{"formula": "WSiGe", "sg": "Cmmm", "case": "1 + 1 superlattice", "xc": "DFT (LDA)", "density [g/cm³]": 11.35, "mean distance to the nearest neighbour [Å]": 2.611, "lattice constant a [Å]": 4.579, "lattice constant b [Å]": 7.950, "lattice constant c [Å]": 4.574, "mean distance from Si to its 10 nearest neighbours [Å]": 2.646}
{"formula": "trigonal In₃GaTe₂SeS", "sg": "P3m1", "case": "periodic 1/1 multilayer", "xc": "r2SCAN+D3(BJ)", "volume [Å³/atom]": 30.6}
{"formula": "tetragonal MgCdSi₂As₂P₂", "sg": "P-4", "case": "periodic 2/2 multilayer", "xc": "DFT-PBEsol", "volume [Å³/atom]": 22.1}
{"formula": "Bi2SeTe2", "case": "sheet, two layers, turned 180°, Te over Se", "xc": "DFT (r2SCAN)", "remark": "doubtful", "electron affinity [eV]": 4.41}
{"formula": "orthorhombic HfZrO₄ (HZO)", "sg": "Pmma", "case": "periodic 2/2 multilayer", "xc": "DFT-PBEsol", "volume [Å³/atom]": 14.0}
{"formula": "rhombohedral PdCl₂ (palladium chloride)", "sg": "R-3m", "xc": "rev-vdW-DF2", "density [g/cm³]": 4.724, "mean distance to the nearest neighbour [Å]": 2.521, "lattice constant a [Å]": 3.660, "lattice constant c [Å]": 16.12, "mean distance from Cl to its 3 nearest neighbours [Å]": 2.521, "experiment": "PdCl2 (phase not stated): density 4 g/cm³ (291 K)"}
{"formula": "Zn₂AsBr", "case": "isolated sheet, parallel bilayer, Br-on-Zn stacking", "xc": "PBE+D3", "remark": "doubtful", "work function [eV]": 3.94}
{"formula": "Bi₂S₃ (bismuth(III) sulfide)", "case": "isolated sheet, bilayer, one layer rotated by 180°, S directly above S", "xc": "r2SCAN+D3(BJ)", "ionization potential [eV]": 6.50}
{"formula": "tetragonal Y₃Si₂F", "sg": "P-4m2", "xc": "DFT-PBEsol", "lattice constant a [Å]": 3.905, "lattice constant c [Å]": 8.938, "density [g/cm³]": 4.165, "mean distance to the nearest neighbour [Å]": 2.593, "mean distance from Si to its 8 nearest neighbours [Å]": 2.973}
{"formula": "tetragonal Ta₂Nb₂CN₂", "sg": "I-4m2", "case": "periodic 1/1 multilayer", "xc": "rSCAN", "remark": "doubtful: it includes the strain energy of another functional's geometry", "formation energy [eV/atom]": -0.98}
{"formula": "HfSeTe", "case": "isolated sheet, parallel bilayer, Te-on-Se stacking", "xc": "DFT-PBE", "remark": "doubtful", "work function [eV]": 4.83}
{"formula": "monoclinic HfZr₂MoN₄", "sg": "Cm", "xc": "SCAN", "remark": "doubtful: it includes the strain energy of another functional's geometry", "formation energy [eV/atom]": -1.31}